Compound; Space group; Case; Method; Remark; Result; measured
SrCaMgPAs; Cmc2_1, orthorhombic; ε_biax = +2.4% in the (100) plane; DFT-PBEsol; -; average volume per atom 26.2 Å3/atom; -
Ta2Cu3; I4/mmm, tetragonal; -; revTPSS; -; average DOS within approximately ±0.2 eV of the Fermi level 0.817 states/eV per atom; -
Pt2P; P4/mmm, tetragonal; -; DFT-HSE06; doubtful: it includes the strain energy of another functional's geometry; ΔHf -0.32 eV per atom; -
HgGa2S2Se2; P1, triclinic; -; MVS; -; electron effective mass m* 0.22 m_0; -
Ca3Cd4In2; C2/m, monoclinic; -; PET-OMAD-S (machine-learned potential); -; frequency of the lowest Γ-point optical mode (negative values denote imaginary frequencies) 18.69 cm-1; -
Na5HF4; C2/m, monoclinic; -; DFT-HSE06; -; calculated electronic band gap 5.63 eV; -
Ti3Si5C8; P3m1, trigonal; ε_biax = -1% in the (11-20) plane; DFT-PBEsol; -; "strain energy 3.176 meV/atom; mean biaxial stress (tension positive) -4.101 GPa"; -
PbSi5Ge6; P3m1, trigonal; at 0.5 GPa; DFT-HSE06; -; average DOS within approximately ±0.4 eV of the Fermi level 0.111 states/eV per atom; -
Mg5RhZn; P4/mmm, tetragonal; -; r2SCAN+SOC; -; average volume per atom 19.5 Å3/atom; -
NbIrNiAl; P4_2/mmc, tetragonal; -; PET-OMat-S (machine-learned potential); -; average volume per atom 14.6 Å3/atom; -
PtN2O2; R-3m, rhombohedral; -; TASK; -; optical transition energy (median) 5.652 eV; -
ordered GdNi4Si0.5Ge0.5; Immm, orthorhombic; -; SOGGA; -; "average DOS within approximately ±0.4 eV of the Fermi level 0.645 states/eV per atom; spin polarisation in the vicinity of the Fermi level 2.29 %; largest local magnetic moment (spin contribution) 6.804 μB"; -
MnPd; P4/mmm, tetragonal; at 12 GPa; OFR2; not the ground state; total magnetic moment per atom 2.17 μ_B/atom; -
SnSiTe3; P-31m, trigonal; ε_biax = +1.5% in the (0001) plane; DFT (LDA); -; average DOS within approximately ±0.2 eV of the Fermi level 0.454 states/eV per atom; -
B4AlP3Sb2; Imm2; -; DFT-PBEsol; -; average volume per atom 15.5 Å3/atom; -
AgInSe2; P42/m; -; SevenNet-0 (machine-learned potential); -; bulk modulus K 5 GPa; AgInSe2 (chalcopyrite, I-42d): bulk modulus = 42 GPa